First-principles data

the reaction BH3* → BH2* + H* on Ir(111) precovered with 1.9 hfac per nm² (1.61 nm² cell, hfac: hexafluoroacetylacetonate) was studied in harmonic transition-state theory on rev-vdW-DF2 (remark: this method missed its lab check on clean surfaces' barriers; any barrier to entering the layer is left out; no saddle was found on the path), where its log10 of the reactive sticking coefficient at 300 °C, neglecting site blocking by the layer equals 0.0.

Within LAK on r2SCAN geometries, an O atom (bonded to 1 In and 2 Ga at 1.84 to 2.18 Å) in amorphous In-Ga oxide (In:Ga = 2:1) (defect-free, quenched sample 8) (remark: such values missed their lab check; a learned potential made the glass) is found to have a ¹⁷O quadrupolar coupling constant C_Q of -3.64 MHz.